formula, method, remark, log10 of the forward rate coefficient in s⁻¹ at 200 °C, log10 of the forward rate coefficient in s⁻¹ at 300 °C, log10 of the forward rate coefficient in s⁻¹ at 400 °C, log10 of the backward rate constant in site⁻¹ s⁻¹ at 300 °C and unit coverages
"loss of one H atom from adsorbed CH3CH2CH2C to the W(110) surface, leaving CH3CH2CHC* and H*", harmonic transition-state theory on optB88-vdW//rev-vdW-DF2, the same calculation in rev-vdW-DF2 missed its lab check on barriers, 8.9, 9.6, 10.1, 8.0